Relaxed structures from a DFT study of interstitial H near the interface of amorphous HfO2 on monolayer MoS2

They can include metastable forms and reference structures, such as a clean host or a free molecule. Learned potentials proposed many of the starting structures, and made any amorphous part.

A periodic cell (H17Hf92Mo32O192S64, charge +1), relaxed in HSE06+D3(BJ):
397
Lattice="12.6898 10.9897 0 -12.6898 10.9897 0 0 0 19.6023" pbc="T T T"
S -5.123 6.876 1.55
S 1.236 6.855 1.55
S 7.569 6.867 1.53
S -0.354 9.623 1.549
S 2.819 9.624 1.548
S 9.163 9.64 1.549
S 7.565 12.367 1.542
S -6.711 15.1 1.548
S -1.933 17.844 1.522
S 1.238 17.851 1.539
S -0.337 20.618 1.522
S 1.232 1.373 1.563
S -3.517 4.115 1.564
S -0.348 4.114 1.563
S 2.807 4.109 1.576
S -1.943 6.851 1.557
S 4.383 6.872 1.56
S -9.862 9.628 1.55
S -6.711 9.624 1.58
S -3.551 9.647 1.597
S 5.975 9.627 1.565
S -8.298 12.362 1.565
S -5.122 12.359 1.561
S -1.944 12.368 1.594
S 1.226 12.359 1.57
S 4.385 12.364 1.56
S 10.758 12.376 1.576
S -3.516 15.096 1.56
S -0.349 15.094 1.56
S 2.805 15.098 1.577
S 5.976 15.107 1.552
S 4.383 17.871 1.576
Mo -1.925 19.684 3.046
Mo -0.35 0.447 3.094
Mo -1.935 3.216 3.111
Mo 1.227 3.197 3.115
Mo -0.35 5.949 3.092
Mo 2.816 5.947 3.098
Mo -6.707 5.953 3.087
Mo -3.539 5.953 3.086
Mo 5.987 5.954 3.073
Mo -8.294 8.706 3.107
Mo -5.134 8.696 3.102
Mo -1.939 8.691 3.077
Mo 1.237 8.69 3.076
Mo 4.398 8.702 3.092
Mo 7.566 8.695 3.068
Mo -9.881 11.449 3.106
Mo -0.354 11.438 3.108
Mo 2.808 11.445 3.105
Mo -6.711 11.452 3.107
Mo -3.546 11.46 3.12
Mo 5.981 11.452 3.092
Mo 9.15 11.458 3.086
Mo -8.289 14.192 3.1
Mo -5.12 14.199 3.085
Mo -1.936 14.206 3.115
Mo 1.227 14.186 3.116
Mo 4.399 14.191 3.1
Mo 7.569 14.196 3.08
Mo -3.533 16.946 3.066
Mo -0.35 16.94 3.075
Mo 2.812 16.938 3.096
Mo 1.236 19.685 3.068
S 1.214 1.356 4.638
S -3.541 4.129 4.63
S -0.351 4.137 4.642
S 2.827 4.121 4.644
S -5.123 6.864 4.626
S -1.954 6.863 4.613
S 1.24 6.868 4.629
S 4.413 6.867 4.622
S 7.574 6.873 4.603
S -9.889 9.608 4.632
S -3.531 9.587 4.605
S -0.343 9.586 4.604
S 2.812 9.603 4.63
S 5.993 9.612 4.628
S 9.168 9.588 4.569
S 1.22 12.346 4.644
S -8.295 12.365 4.644
S -5.137 12.382 4.646
S -1.952 12.364 4.648
S 4.4 12.36 4.639
S 7.562 12.37 4.625
S 10.734 12.356 4.63
S -6.698 15.124 4.619
S -3.539 15.133 4.626
S -0.35 15.135 4.639
S 2.825 15.111 4.644
S 5.991 15.114 4.622
S -1.95 17.862 4.588
S 1.231 17.86 4.619
S 4.402 17.854 4.631
S -0.347 20.576 4.59
S -6.71 9.617 4.652
H -3.653 10.097 6.698
H 9.027 10.156 6.662
H -1.414 7.451 6.95
H -1.412 18.437 6.927
H -3.681 3.434 7.14
H -3.675 14.375 7.12
O 11.896 10.696 7.245
O -10.196 13.025 7.196
O 2.49 13.059 7.224
O -0.622 2.598 7.312
O -0.544 7.539 7.348
O -0.795 10.676 7.255
O 9.157 10.822 7.342
O -0.641 13.564 7.341
O -0.547 18.527 7.335
O -3.534 10.768 7.375
H 6.296 16.432 7.436
O -5.944 6.294 7.546
Hf -1.976 12.185 7.547
Hf 10.73 12.216 7.534
H -6.37 16.421 7.46
O 1.612 4.788 7.603
O 6.735 6.301 7.565
O 1.592 15.769 7.613
O 3.644 6.645 7.656
O 3.632 17.608 7.654
O -8.378 9.811 7.813
O 4.308 9.84 7.816
O -7.347 14.88 7.805
O 5.332 14.895 7.809
O -10.785 9.804 7.935
O -3.734 13.789 7.888
O 8.948 13.84 7.91
O 1.904 9.816 7.954
Hf 1.052 2.876 8.303
Hf 3.612 4.752 8.28
O -1.672 5.034 8.326
Hf -9.586 11.524 8.3
Hf 3.097 11.544 8.316
O -7.502 12.078 8.251
O 5.177 12.118 8.26
Hf 1.026 13.865 8.33
Hf 3.591 15.718 8.294
O -1.679 16.022 8.309
Hf -0.031 9.31 8.393
Hf -0.036 20.304 8.368
O -5.109 8.967 8.514
O 7.568 9.024 8.46
Hf 0.101 16.837 8.55
Hf 0.11 5.844 8.553
Hf -9.448 8.247 8.6
Hf 3.248 8.268 8.615
Hf -6.091 13.578 8.651
Hf 6.6 13.613 8.667
Hf -6.701 10.207 8.839
Hf 5.984 10.258 8.831
O 1.286 7.552 9.044
O 1.281 18.54 9.037
Hf 7.218 7.102 9.244
O 7.505 11.697 9.246
O 1.05 1.143 9.277
Hf -5.467 7.025 9.261
O -5.181 11.647 9.269
O 1.069 12.13 9.301
O -3.558 6.452 9.445
O -1.958 8.845 9.425
Hf -3.567 10.044 9.424
Hf 9.113 10.09 9.388
O -2.22 11.702 9.447
O 10.47 11.731 9.432
O -3.583 17.428 9.42
O -1.981 19.85 9.382
O -7.384 8.083 9.548
O 2.972 3.213 9.562
Hf -3.058 4.431 9.596
O 5.314 8.119 9.554
O 2.954 14.208 9.603
O -5.167 15.336 9.558
Hf -3.053 15.407 9.581
O 7.497 15.418 9.574
O 0.554 4.267 9.85
O 0.533 15.264 9.86
O 3.751 5.524 10.175
O 3.737 16.515 10.188
O 0.451 9.742 10.348
O -9.533 11.182 10.308
O 3.19 11.182 10.321
O 0.426 20.729 10.322
O -0.464 17.556 10.446
O -0.461 6.554 10.455
O -6.716 13.518 10.523
O 5.972 13.556 10.535
O -1.571 3.207 10.574
O -1.579 14.188 10.583
O 3.074 8.299 10.726
O 3.056 19.299 10.713
O 8.463 8.559 10.823
O -6.91 10.557 10.769
O 5.818 10.589 10.771
O -4.203 8.533 10.892
Hf -2.457 18.354 10.905
O 6.511 6.215 11.046
Hf -2.438 7.355 10.971
O 8.561 13.661 11.029
O -6.194 6.232 11.097
O -4.127 13.605 11.051
Hf 0.884 18.98 11.148
Hf -8.064 7.005 11.25
Hf 0.881 7.979 11.158
Hf -11.528 11.53 11.161
Hf 1.2 11.524 11.184
Hf 4.641 6.998 11.254
O -3.781 10.915 11.341
O 8.886 10.95 11.302
Hf -2.366 12.558 11.324
Hf 10.312 12.58 11.316
O -2.407 16.348 11.347
Hf 3.014 3.961 11.444
O -2.404 5.348 11.378
Hf -5.57 12.032 11.414
Hf 7.119 12.075 11.431
Hf 3.004 14.97 11.48
Hf -5.798 15.137 11.541
Hf -0.455 4.677 11.612
Hf 6.881 15.167 11.575
Hf -0.471 15.667 11.62
Hf -8.663 10.212 11.843
O 1.564 5.358 11.943
Hf 4.084 10.219 11.857
O 1.529 16.35 11.967
O 1.817 2.294 12.081
O -1.019 8.281 12.146
O 1.833 13.283 12.114
O -1.034 19.273 12.109
O -0.64 0.784 12.191
O -0.616 11.754 12.207
O -7.745 15.198 12.291
O 4.935 15.195 12.329
O -7.523 8.598 12.505
O 5.261 8.607 12.463
O -10.639 10.23 12.453
O 2.116 10.245 12.471
Hf 8.283 9.312 12.736
Hf -4.368 9.304 12.786
O -3.357 7.405 13.047
O 1.571 7.869 12.986
O 4.608 11.646 13.037
O -8.151 11.651 13.015
O -4.446 15.642 13.033
O -3.386 18.399 12.954
O 1.541 18.859 13.001
O -4.472 4.724 13.076
O 3.822 6.531 13.104
O -5.799 13.402 13.057
O 6.915 13.441 13.063
O 3.766 17.483 13.077
O -5.556 10.852 13.163
O 7.17 10.892 13.182
O -2.832 12.678 13.306
O 9.825 12.721 13.303
O -0.343 3.588 13.356
O -0.342 14.58 13.371
O 9.973 9.849 13.506
O -0.456 6.147 13.589
O -2.699 9.81 13.619
O -0.465 17.157 13.641
O 2.85 3.998 13.673
O 2.816 15.008 13.712
Hf 1.882 6.047 13.927
Hf 1.795 17.054 13.962
Hf -1.621 18.961 14.018
Hf 1.353 2.595 14.112
Hf -1.53 7.935 14.115
Hf -1.45 11.331 14.126
Hf 11.191 11.373 14.122
Hf 1.352 13.586 14.14
O 6.088 5.947 14.172
O -6.632 5.974 14.214
Hf -7.744 7.691 14.306
Hf 5.095 7.738 14.303
Hf 1.701 9.442 14.344
Hf -4.107 13.984 14.287
Hf 8.58 14.058 14.308
Hf 4.714 4.451 14.419
Hf -4.595 6.332 14.43
O -5.502 8.337 14.397
O 7.237 8.321 14.359
Hf -6.778 11.914 14.393
Hf 5.961 11.923 14.447
Hf 4.677 15.467 14.448
Hf -4.58 17.269 14.37
Hf 1.594 20.439 14.351
O -0.327 9.596 14.508
O -0.437 20.594 14.538
O -10.988 11.521 14.644
O 1.754 11.521 14.67
O -9.15 9.102 14.827
O 3.675 9.155 14.803
Hf -1.05 4.825 15.121
O -7.869 13.493 15.147
O -2.638 17.215 15.105
O -2.657 6.203 15.196
O 4.826 13.512 15.154
Hf -1.081 15.808 15.163
O -0.219 1.782 15.333
O 1.003 4.581 15.287
O 1.569 7.519 15.301
O -0.216 12.704 15.347
O 0.971 15.557 15.331
O -2.443 3.33 15.443
O 3.545 5.808 15.447
O -2.443 14.293 15.44
O 3.489 16.905 15.425
O 1.335 18.528 15.351
O -4.805 15.517 15.504
O -4.821 4.614 15.566
O -7.021 10.368 15.642
O -5.141 12.756 15.557
O 7.56 12.851 15.569
O 5.799 10.376 15.706
O -2.532 11.591 15.765
O 10.212 11.568 15.802
O 9.891 8.759 15.879
O -2.458 8.745 16.014
O 2.284 2.574 16.082
O 2.272 13.565 16.115
O -0.594 6.736 16.229
O -7.487 7.818 16.344
O 5.371 7.855 16.303
O 7.918 6.929 16.453
Hf -5.76 8.953 16.49
O -0.693 17.516 16.458
O -4.769 7.105 16.598
Hf 7.194 8.923 16.558
O -11.069 9.682 16.619
O 1.751 9.651 16.637
O -7.316 15.493 16.6
O 5.305 15.554 16.596
Hf -11.43 11.717 16.688
Hf 1.319 11.677 16.701
Hf -8.863 9.516 16.837
Hf 4.034 9.541 16.811
Hf -1.442 2.157 17.016
Hf -1.429 13.108 16.993
O -0.792 4.187 17.121
Hf -8.444 13.385 17.093
Hf 4.259 13.45 17.105
Hf -2.507 18.138 17.096
Hf 1.285 3.975 17.249
Hf -2.364 7.101 17.165
Hf 1.137 7.676 17.185
O 8.122 10.596 17.214
O -0.823 15.066 17.153
Hf 0.825 18.716 17.226
Hf 10.271 10.234 17.336
Hf -2.502 10.332 17.33
O -4.635 10.407 17.327
O -9.38 11.513 17.307
O 3.385 11.523 17.284
Hf 1.246 14.956 17.293
Hf -5.413 16.06 17.319
Hf -5.471 5.15 17.364
Hf 3.933 5.906 17.422
O -0.615 11.016 17.401
O 12.073 11.167 17.412
Hf 3.803 16.99 17.428
Hf -4.962 12.537 17.524
Hf 7.761 12.609 17.539
O 3.221 7.879 17.73
O 1.795 5.878 17.802
O 1.648 16.904 17.815
O 3.028 18.911 17.792
O -6.891 12.512 17.947
O -1.079 19.494 17.891
O 0.549 2.253 17.979
O 3.318 3.942 18.027
O 5.817 12.605 17.951
O 0.54 13.16 17.975
O 3.264 14.997 18.027
O 5.763 9.389 18.135
O -7.122 9.479 18.116
O -2.942 12.302 18.144
O -4.867 14.397 18.14
O -3.479 5.693 18.229
O 8.954 8.528 18.233
O 9.769 12.387 18.17
O 7.784 14.502 18.183
O -3.46 16.638 18.206
O -0.619 7.91 18.314
O -7.044 6.141 18.52
O 5.764 6.117 18.501
H -6.937 10.357 18.474
O -2.976 8.613 18.561
H 5.974 10.207 18.593
H -3.147 4.911 18.677
H -3.056 15.892 18.655
H 5.911 6.958 18.942
H -3.809 8.572 19.029
H -6.911 6.908 19.082
H -0.767 8.384 19.136
H 8.793 8.452 19.174

A periodic cell (H17Hf92Mo32O192S64, net moment 1 μB), relaxed in HSE06+D3(BJ):
397
Lattice="12.6898 10.9897 0 -12.6898 10.9897 0 0 0 19.6023" pbc="T T T"
H 1.266 11.379 0.389
S 1.293 12.308 1.401
S -3.45 4.169 1.546
S -5.061 6.93 1.528
S -1.871 6.905 1.514
S 1.304 6.912 1.531
S 7.631 6.927 1.527
S -9.797 9.693 1.55
S -3.467 9.699 1.538
S -0.285 9.658 1.502
S 2.902 9.658 1.521
S 6.047 9.684 1.548
S 9.229 9.703 1.542
S -5.065 12.43 1.535
S 4.469 12.442 1.533
S 7.634 12.43 1.528
S -6.647 15.166 1.546
S 6.044 15.174 1.544
S -1.867 17.91 1.524
S -0.269 20.68 1.521
S 1.299 1.434 1.56
S -0.279 4.166 1.551
S 2.875 4.171 1.575
S 4.451 6.931 1.563
S -6.648 9.692 1.562
S -8.236 12.43 1.559
S -1.883 12.449 1.554
S 10.825 12.436 1.566
S -3.451 15.165 1.552
S -0.269 15.172 1.577
S 2.86 15.178 1.6
S 1.306 17.917 1.558
S 4.448 17.939 1.575
Mo -1.863 8.747 3.034
Mo -0.294 11.482 3.043
Mo 2.882 11.493 3.044
Mo -1.861 19.751 3.044
Mo -0.286 0.51 3.09
Mo -1.87 3.276 3.1
Mo 1.293 3.259 3.11
Mo -6.637 6.021 3.079
Mo -3.469 6.014 3.058
Mo -0.284 6.009 3.069
Mo 2.88 6.01 3.093
Mo 6.052 6.015 3.075
Mo 1.302 8.749 3.052
Mo -8.22 8.775 3.101
Mo -5.058 8.76 3.064
Mo 4.469 8.762 3.083
Mo 7.63 8.759 3.06
Mo -9.813 11.514 3.104
Mo -6.641 11.517 3.091
Mo -3.473 11.52 3.07
Mo 6.047 11.514 3.073
Mo 9.215 11.521 3.075
Mo -8.222 14.256 3.099
Mo -5.054 14.261 3.073
Mo -1.872 14.269 3.1
Mo 4.47 14.256 3.089
Mo 7.637 14.26 3.068
Mo -3.47 17.011 3.063
Mo -0.293 17.017 3.091
Mo 2.89 17.017 3.115
Mo 1.303 19.755 3.074
Mo 1.291 14.32 3.191
S 1.279 1.419 4.633
S -3.474 4.197 4.614
S -0.289 4.202 4.631
S 2.891 4.184 4.643
S -5.044 6.936 4.603
S -1.887 6.93 4.579
S 1.296 6.935 4.613
S 4.474 6.933 4.622
S 7.638 6.939 4.602
S -9.814 9.677 4.632
S -6.622 9.682 4.632
S -3.451 9.653 4.558
S -0.28 9.655 4.567
S 2.873 9.679 4.602
S 6.058 9.681 4.618
S 9.23 9.656 4.56
S -8.221 12.427 4.639
S -5.053 12.436 4.618
S -1.883 12.41 4.606
S 1.284 12.404 4.576
S 4.455 12.415 4.606
S 7.624 12.434 4.611
S 10.794 12.417 4.624
S -6.627 15.182 4.617
S -3.475 15.189 4.617
S 6.063 15.178 4.612
S -1.899 17.937 4.592
S 1.298 17.937 4.632
S 4.489 17.934 4.636
S -0.283 20.644 4.59
S -0.319 15.22 4.67
S 2.925 15.196 4.678
H -3.661 10.127 6.672
H 9.029 10.13 6.67
H -1.422 7.438 6.94
H -1.42 18.432 6.943
H -3.676 3.413 7.138
H -3.677 14.401 7.137
O -10.214 13.027 7.22
O 2.469 13.022 7.208
O -0.637 2.58 7.333
O -0.556 7.523 7.346
O -0.813 10.668 7.253
O 11.882 10.672 7.263
O -0.639 13.567 7.33
O -3.553 10.797 7.351
O 9.142 10.797 7.351
H -6.398 16.425 7.446
H 6.293 16.427 7.443
O -0.556 18.516 7.354
Hf -1.976 12.192 7.541
Hf 10.715 12.194 7.544
O 1.584 4.771 7.615
O -5.971 6.301 7.554
O 6.72 6.298 7.554
O 3.621 6.624 7.644
O 1.583 15.763 7.611
O 3.622 17.621 7.64
O -8.4 9.808 7.822
O 4.29 9.807 7.816
O -7.374 14.879 7.801
O 5.317 14.882 7.797
O 1.887 9.788 7.946
O -3.743 13.809 7.9
O 8.946 13.81 7.9
O -10.801 9.789 7.955
O 5.156 12.087 8.249
Hf 1.031 2.863 8.333
Hf 3.583 4.735 8.287
O -1.696 5.019 8.333
Hf -9.612 11.514 8.315
Hf 3.077 11.513 8.305
O -7.533 12.087 8.257
Hf 1.032 13.854 8.323
Hf 3.584 15.731 8.278
O -1.692 16.005 8.334
Hf -0.049 9.297 8.389
Hf -0.047 20.288 8.399
O -5.141 8.992 8.484
O 7.549 8.992 8.48
Hf 0.086 5.83 8.561
Hf -9.457 8.237 8.627
Hf 3.232 8.237 8.62
Hf 0.087 16.82 8.56
Hf -6.115 13.587 8.662
Hf 6.574 13.588 8.657
Hf -6.727 10.227 8.844
Hf 5.962 10.228 8.837
O 1.271 7.532 9.05
O 1.274 18.519 9.055
O -5.205 11.669 9.25
O 7.483 11.669 9.245
O 1.043 1.123 9.296
Hf -5.498 7.062 9.257
Hf 7.194 7.063 9.256
O 1.045 12.116 9.29
O -3.6 6.433 9.436
O -1.996 8.846 9.398
Hf -3.597 10.064 9.401
Hf 9.092 10.065 9.4
O -2.235 11.71 9.437
O 10.453 11.71 9.438
O -3.598 17.421 9.433
O -1.995 19.837 9.402
O 2.948 3.213 9.585
Hf -3.084 4.41 9.602
O -7.405 8.092 9.567
O 5.285 8.091 9.562
O 2.952 14.207 9.575
O -5.207 15.364 9.564
Hf -3.083 15.398 9.601
O 7.48 15.367 9.563
O 0.535 4.261 9.873
O 0.544 15.25 9.876
O 3.71 5.533 10.177
O 3.704 16.532 10.169
O 0.424 9.723 10.34
O -9.533 11.165 10.319
O 3.156 11.166 10.312
O -0.488 6.553 10.448
O -0.493 17.54 10.446
O 0.429 20.705 10.351
O -6.744 13.529 10.528
O 5.943 13.529 10.522
O -1.595 3.196 10.585
O -1.592 14.185 10.583
O 3.047 8.289 10.738
O 3.047 19.279 10.747
O 8.445 8.541 10.848
O -6.91 10.572 10.777
O 5.778 10.573 10.77
Hf -2.475 7.354 10.931
O -4.242 8.543 10.851
Hf -2.477 18.343 10.93
O -4.143 13.629 11.034
O 8.544 13.628 11.03
O -6.21 6.218 11.071
O 6.482 6.217 11.07
Hf 0.867 7.965 11.164
Hf -11.526 11.513 11.187
Hf 1.165 11.517 11.179
Hf 0.87 18.942 11.171
Hf 4.61 6.983 11.281
O -3.818 10.93 11.311
O 8.869 10.93 11.309
Hf -2.389 12.558 11.321
Hf 10.299 12.558 11.321
Hf 4.608 17.971 11.287
O -2.427 5.349 11.368
Hf -5.592 12.052 11.428
Hf 7.097 12.053 11.423
O -2.429 16.336 11.369
Hf 2.968 3.978 11.464
Hf 2.956 14.978 11.452
Hf -0.488 4.673 11.627
Hf -5.837 15.146 11.56
Hf 6.847 15.146 11.556
Hf -0.49 15.662 11.625
Hf -8.656 10.2 11.859
Hf 4.034 10.199 11.851
O 1.518 5.383 11.965
O 1.512 16.393 11.962
O 1.804 2.291 12.098
O -1.049 8.267 12.118
O 1.8 13.288 12.089
O -1.05 19.251 12.119
O -0.645 0.769 12.191
O -0.643 11.758 12.19
O -7.787 15.218 12.301
O 4.893 15.225 12.291
O -7.479 8.601 12.486
O 5.212 8.601 12.481
O -10.621 10.239 12.482
O 2.063 10.229 12.466
Hf -4.414 9.302 12.762
Hf 8.273 9.303 12.759
O -4.494 4.683 13.036
O -3.401 7.402 12.989
O 1.524 7.869 13.013
O -8.134 11.622 13.045
O 4.548 11.62 13.04
O -5.817 13.417 13.049
O 6.866 13.418 13.042
O -4.489 15.672 13.041
O -3.404 18.392 12.989
O 1.523 18.867 13.023
O 3.773 6.533 13.126
O 3.77 17.525 13.133
O -5.551 10.874 13.175
O 7.133 10.874 13.169
O -2.867 12.685 13.303
O 9.817 12.685 13.3
O -0.368 3.582 13.361
O -0.366 14.576 13.362
O -2.722 9.834 13.522
O 9.964 9.837 13.519
O -0.483 6.154 13.645
O 2.804 4.016 13.687
O 2.794 15.013 13.679
O -0.481 17.148 13.661
Hf 1.801 6.064 13.973
Hf -1.619 7.947 14.048
Hf 1.793 17.059 13.979
Hf -1.622 18.942 14.047
Hf 1.335 2.595 14.136
Hf -1.491 11.347 14.127
Hf 11.195 11.352 14.13
Hf 1.333 13.59 14.13
O -6.652 5.961 14.194
O 6.042 5.961 14.196
Hf -7.658 7.745 14.327
Hf 5.032 7.742 14.322
Hf -4.132 14.014 14.285
Hf 8.552 14.015 14.28
Hf 4.66 4.473 14.445
Hf -4.617 6.294 14.398
O -5.494 8.32 14.385
O 7.195 8.322 14.385
Hf 1.616 9.442 14.364
Hf -6.772 11.889 14.442
Hf 5.912 11.891 14.435
Hf 4.651 15.468 14.439
Hf -4.614 17.285 14.402
Hf 1.613 20.437 14.377
O -0.416 9.591 14.525
O -0.42 20.586 14.522
O 1.715 11.522 14.646
O -10.976 11.523 14.664
O -9.123 9.096 14.833
O 3.57 9.099 14.823
O -2.669 6.186 15.13
O -7.879 13.497 15.142
O 4.806 13.501 15.132
O -2.665 17.182 15.136
Hf -1.101 4.785 15.163
Hf -1.1 15.778 15.178
O -0.228 1.76 15.338
O 0.956 4.556 15.311
O -0.224 12.744 15.34
O 0.955 15.545 15.318
O -2.484 3.281 15.447
O 1.366 7.532 15.357
O 1.352 18.523 15.368
O -4.853 4.544 15.512
O 3.456 5.838 15.463
O -5.143 12.785 15.538
O 7.542 12.784 15.532
O -2.479 14.269 15.454
O -4.848 15.535 15.516
O 3.45 16.827 15.466
O -6.969 10.309 15.658
O 5.719 10.314 15.655
O -2.473 11.522 15.808
O 10.208 11.529 15.806
O -2.706 8.711 15.875
O 9.988 8.714 15.876
O 2.278 2.586 16.101
O 2.279 13.574 16.093
O -0.677 6.526 16.425
O -7.437 7.813 16.356
O 5.251 7.816 16.351
O -4.824 6.954 16.479
O 7.865 6.957 16.481
O -0.677 17.494 16.462
Hf -5.617 8.912 16.575
Hf 7.072 8.915 16.57
O -11.029 9.671 16.634
O 1.662 9.671 16.623
O -7.384 15.51 16.595
O 5.302 15.508 16.591
Hf -11.392 11.706 16.707
Hf 1.299 11.703 16.685
Hf -8.788 9.506 16.84
Hf 3.903 9.507 16.832
Hf -1.444 2.086 17.026
Hf -1.441 13.067 17.029
O -0.834 4.074 17.145
Hf -2.484 7.117 17.109
Hf -8.442 13.438 17.097
Hf 4.25 13.439 17.09
Hf -2.482 18.113 17.116
Hf 0.85 7.718 17.231
O -4.59 10.52 17.16
O 8.097 10.521 17.158
O -0.825 15.044 17.157
Hf 0.851 18.706 17.245
Hf 1.242 3.978 17.28
Hf -5.472 5.079 17.326
Hf -2.402 10.182 17.344
Hf 10.288 10.189 17.345
O -9.336 11.518 17.295
O 3.348 11.517 17.295
Hf 1.247 14.961 17.286
Hf -5.468 16.07 17.329
Hf 3.819 5.982 17.437
O -0.592 11.114 17.415
O 12.092 11.12 17.405
Hf 3.818 16.969 17.441
Hf -4.924 12.544 17.505
Hf 7.766 12.543 17.498
O 1.655 5.915 17.839
O 3.074 7.912 17.789
O 1.663 16.897 17.845
O 3.074 18.898 17.794
O -1.033 8.458 17.925
O -6.87 12.555 17.915
O 5.819 12.553 17.909
O -1.03 19.455 17.924
O 0.567 2.211 18.001
O 3.267 3.992 18.036
O 0.589 13.182 18.01
O 3.27 14.972 18.039
O -7.033 9.459 18.133
O 5.655 9.461 18.128
O -4.856 14.428 18.133
O 7.831 14.428 18.13
O -3.502 5.661 18.217
O -2.926 12.263 18.181
O 9.761 12.268 18.179
O -3.501 16.653 18.219
O -3.657 8.522 18.268
O 9.037 8.528 18.274
O -7.012 6.084 18.517
O 5.68 6.093 18.514
H -6.853 10.336 18.493
H 5.837 10.339 18.485
H -3.134 4.874 18.623
H -3.13 15.869 18.63
H -6.853 6.852 19.071
H 5.841 6.87 19.052
H -3.754 8.387 19.211
H 8.943 8.4 19.218
